Computed values

tetragonal BaHI(001)/orthorhombic ScAlO3(100) by r2SCAN+rVV10 with HSE06 band edges => band offset VBM(BaHI) − VBM(ScAlO3) 2.38 eV, band offset CBM(BaHI) − CBM(ScAlO3) -0.666 eV
orthorhombic GeSe(100)/cubic ScPtSb(110) by r2SCAN+rVV10 with HSE06 band edges => band offset VBM(GeSe) − VBM(ScPtSb) -0.855 eV, band offset CBM(GeSe) − CBM(ScPtSb) -0.301 eV